Calculated properties

Crystal & Space group & Case & Method & Remark & Lattice thermal conductivity [W/m-K] & Monoisotopic lattice thermal conductivity [W/m-K] & Lattice thermal conductivity at a crystallite size of 100 nm [W/m-K] & Thermal diffusivity α (lattice only) [mm²/s] & Volumetric heat capacity at constant volume [MJ/(m³ K)] & Anharmonic phonon linewidth as a percentage of phonon frequency (weighted by heat capacity) \\
\hline
cubic FeSe$_{2}$ & #205 & calculated at 600 K & r²SCAN & - & 9.9 & 11 & 7.8 & 3.9 & 2.52 & 0.61 \\
cubic GeSi$_{64}$ & #215 & calculated at 300 K & r²SCAN & metallic, and in good metals electrons carry most of the heat; the lattice part leaves out scattering by electrons, so may be too high & 11 & 11 & 7.7 & 6.4 & 1.66 & 0.80 \\